{"formula": "Y5SbBi4", "sg": "Immm", "xc": "SevenNet-l3i5 (machine-learned potential)", "remark": "without LO-TO splitting", "highest-frequency Γ mode without LO–TO splitting [cm^-1]": 149}